formula	space group	case	theory	remark	result	measured
Mo1 Si4 W1 (010) surface	Cmmm	7.8 Å film	GGA-PBEsol	-	electronic density of states near the Fermi level (within about 0.2 eV) 0.505 states/eV per atom	-
Ag1 O1 P1 Th1 (100) surface	P4/nmm	7.9 Å film	GGA-PBEsol	-	electronic density of states near the Fermi level (within about 0.2 eV) 0.131 states/eV per atom	-
Nb1 Si4 Ti1	Amm2	-	GGA-PBE	-	electronic density of states near the Fermi level (within about 0.2 eV) 0.413 states/eV per atom	-
rocksalt HfN	Fm-3m	-	GGA-PBE	-	electronic density of states near the Fermi level (within about 0.2 eV) 0.295 states/eV per atom; Fermi velocity averaged over the Fermi surface 11.09 10⁵ m/s	-
Ag1 Au1 Sn2	P-3m1	-	GGA-PBEsol	-	electronic density of states near the Fermi level (within about 0.2 eV) 0.345 states/eV per atom; Fermi velocity averaged over the Fermi surface 10.91 10⁵ m/s	-
hexagonal close-packed Ru	-	-	DFT-LDA	-	electronic density of states near the Fermi level (within about 0.2 eV) 0.771 states/eV per atom	-
rocksalt ScBi (110) surface	Fm-3m	14.7 Å film	GGA-PBE	-	electronic density of states near the Fermi level (within about 0.2 eV) 0.306 states/eV per atom	-
Mn1 Sb2 Si1 (11-20) surface	P3m1	4.0 Å film	DFT-LDA	-	electronic density of states near the Fermi level (within about 0.2 eV) 0.647 states/eV per atom; electron spin polarization in an energy window around E_F 36.26 %; maximum atom-resolved spin moment 3.353 μB	-
C1 N1 Ti2	R-3m	-	GGA-PBEsol	-	electronic density of states near the Fermi level (within about 0.2 eV) 0.312 states/eV per atom; Fermi velocity averaged over the Fermi surface 6.317 10⁵ m/s	-
C2 Mo1 Si1 (11-20) surface	P6_3mc	4.7 Å film	GGA-PBE	-	electronic density of states near the Fermi level (within about 0.2 eV) 0.329 states/eV per atom	-
Co1 Pt1 Si2 (001) surface	P2_1	4.7 Å film	GGA-PBE	doubtful	electronic density of states near the Fermi level (within about 0.2 eV) 0.555 states/eV per atom	-
FeB-type MnB (001) surface	Pnma	4.1 Å film	r²SCAN	-	electronic density of states near the Fermi level (within about 0.2 eV) 0.590 states/eV per atom; electron spin polarization in an energy window around E_F -53.49 %; maximum atom-resolved spin moment 3.465 μB	-
Co2 Fe3 (0001) surface	R-3m	12.3 Å film	DFT-LDA	-	electronic density of states near the Fermi level (within about 0.2 eV) 0.965 states/eV per atom; electron spin polarization in an energy window around E_F -34.52 %; maximum atom-resolved spin moment 2.484 μB	-
Ge1 Si3 Ti2 (100) surface	C2	8.4 Å film	DFT-LDA	-	electronic density of states near the Fermi level (within about 0.2 eV) 0.496 states/eV per atom	-
B1 La1 N1 Ni1	P4/nmm	-	GGA-PBEsol	-	electronic density of states near the Fermi level (within about 0.2 eV) 0.427 states/eV per atom	-
B27 TiSi	-	-	DFT-LDA	-	electronic density of states near the Fermi level (within about 0.2 eV) 0.321 states/eV per atom	-
Cu4 Ni1 (10-11) surface	R-3m	4.3 Å film	GGA-PBEsol	-	electronic density of states near the Fermi level (within about 0.2 eV) 0.589 states/eV per atom	-
CoPt2Ni	Pmmm	(110) surface, 4.4 Å film	GGA-PBE	-	electronic density of states near the Fermi level (within about 0.2 eV) 1.569 states/eV per atom; electron spin polarization in an energy window around E_F -58.50 %; maximum atom-resolved spin moment 2.049 μB	-
Ti2CrN3	I4/mmm	-	GGA-PBE	-	electronic density of states near the Fermi level (within about 0.2 eV) 0.372 states/eV per atom; electron spin polarization in an energy window around E_F -11.63 %; maximum atom-resolved spin moment 1.963 μB	-
B1 LaTe (110) surface	-	11.3 Å film	GGA-PBEsol	doubtful	electronic density of states near the Fermi level (within about 0.2 eV) 0.871 states/eV per atom	-
Mn3 Sn1 (0001) surface	P6_3/mmc	4.2 Å film	GGA-PBEsol	-	electronic density of states near the Fermi level (within about 0.2 eV) 1.384 states/eV per atom; electron spin polarization in an energy window around E_F 13.44 %; maximum atom-resolved spin moment 2.686 μB	-
bcc Fe	-	-	DFT-LDA	-	electronic density of states near the Fermi level (within about 0.2 eV) 1.028 states/eV per atom; Fermi velocity averaged over the Fermi surface 3.953 10⁵ m/s; electron spin polarization in an energy window around E_F 42.82 %; maximum atom-resolved spin moment 2.108 μB	ordered moment 2.2 μB (bcc, for Fe, 0 K, neutron diffraction)
C40 TaGe2 (0001) surface	-	13.6 Å film	r²SCAN	-	electronic density of states near the Fermi level (within about 0.2 eV) 0.591 states/eV per atom	-
Nb1 Se6 Sn2	C2/m	freestanding sheet, 1 layer	DFT-LDA	-	electronic density of states near the Fermi level (within about 0.2 eV) 0.249 states/eV per atom	-
MnCu2	P-3m1	-	r²SCAN	-	electronic density of states near the Fermi level (within about 0.2 eV) 0.960 states/eV per atom; Fermi velocity averaged over the Fermi surface 3.630 10⁵ m/s	-
MoN	P63/mmc	(10-10) surface, 4.9 Å film	r2SCAN+rVV10	-	electronic density of states near the Fermi level (within about 0.2 eV) 0.455 states/eV per atom	-
Ni1 Pt1 Si2 Ti2 (010) surface	P2_1/m	7.4 Å film	GGA-PBEsol	-	electronic density of states near the Fermi level (within about 0.2 eV) 0.849 states/eV per atom	-
Al1 Ni1	-	thin film exposing the (110) face, about 14 Å thick, with Mg for the outermost Al	GGA-PBE	-	electronic density of states near the Fermi level (within about 0.2 eV) 0.447 states/eV per atom	-
C1 N2 Nb3 (010) surface	Immm	6.6 Å film	GGA-PBE	-	electronic density of states near the Fermi level (within about 0.2 eV) 0.604 states/eV per atom	-
MnP-type PtSi (001) surface	-	8.9 Å film	rev-vdW-DF2	doubtful	electronic density of states near the Fermi level (within about 0.2 eV) 0.426 states/eV per atom	-
Mo1 W4 (010) surface	Fmmm	4.5 Å film	GGA-PBE	doubtful	electronic density of states near the Fermi level (within about 0.2 eV) 1.053 states/eV per atom	-
Ge1 Pb1 (11-20) surface	P3m1	3.9 Å film	GGA-PBEsol	-	electronic density of states near the Fermi level (within about 0.2 eV) 0.463 states/eV per atom	-